- amorphous multicomponent oxide with In, Ga and Zn cations in a mole ratio of 2:3:1, Ga atom (with a share of the trapped electrons; neighbours O at 1.90, 1.94 and 1.96 Å; nearest metal In at 2.65 Å; 4.07 Å from the defect) at interstitial H (charge -1; as a hydroxyl; nearest metals Ga at 2.3 Å, Ga at 2.4 Å, In at 2.7 Å, In at 2.8 Å and In at 3.0 Å): r²SCAN (remark: not checked against measurements; a learned potential made the glass; metals trap two of the electrons, and in HSE06 such forms are almost never as stable as charge +1; includes a lasting rearrangement of the glass; without the cell's charged background, about 0.2 eV higher per unit of positive charge; with the core hole its sign may differ) initial-state contribution to the Ga 1s binding energy shift from the average over Ga atoms in the defect-free film 0.12 eV, initial-state contribution to the Ga 1s binding energy shift, referenced to the same atom with no defect present 0.44 eV
- SiMe3(NHSiMe3) adsorbed on bare bixbyite Y2O3(111), coverage 0.52 per nm², intact: ωB97M-V//r2SCAN+rVV10 (remark: not checked against measurements) electronic adsorption energy ΔE_ads, exothermic negative -1.65 eV
- Al0.75Sc0.25N:Zr with compensating cation vacancies, layered hexagonal with the layers fixed flat, cation-site fractions 6.25% Zr and 2.08% vacant, epitaxially strained to the (0001) plane of the wurtzite phase at -1% biaxial strain, single Al32Sc12Zr3N48 SQS: GGA-PBEsol (remark: not checked against measurements) a 3.251 Å, c-axis lattice parameter 4.529 Å
- added Ni atom in a-As2Se3, q = -1, midgap Fermi level, mean over the most stable site in each supercell: HSE06 on r2SCAN geometries (remark: not checked against measurements; a learned potential made the glass; the guest binds to a flaw of the glass in some cells) solution energy with a gas-phase Ni atom as reference -3.41 eV
- In-Zn-O in the amorphous phase (In:Zn at. ratio 1:2), O atom (bonded to 2 In and 2 Zn at 1.89 to 2.30 Å), defect-free quenched configuration #7: LAK on r2SCAN geometries (remark: such values missed their lab check; a learned potential made the glass) C_Q(¹⁷O) -1.98 MHz
- β-Ga2O3, defect pair of a vacant oxygen site and calcium replacing gallium (VO–CaGa), 3 Ga around the O site (mean 1.91 Å) and 6 O around the Ga site (mean 2.00 Å), M = 0 μ_B for charge +1, 1 μ_B for charge 0: r²SCAN (remark: one charge is never the lowest (negative U); one vibration describes it poorly; the host also self-traps holes; such values missed their lab check) emission FWHM at 0 K for hole capture in charge state 0 0.46 eV
- cyclo-C(CHCH3)CHCHCHCH adsorption structure on Rh(100): rev-vdW-DF2 shortest adsorbate-to-substrate C–Rh bond distance 2.12 Å, d_max(C-C) within the adsorbate 1.50 Å
- R3m phase of InGaZnO4 with tungsten impurities occupying 6.25% of the gallium lattice sites (7.7×10²⁰ per cm³), Ga and Zn in different layers, q = 0 dopant with periodic images, r2SCAN lattice of the undoped host, site point group 3m, no SOC: LAK on r2SCAN geometries (remark: not checked against measurements; another form is close in energy, and other methods may prefer it) EF relative to the CB edge 0.951 eV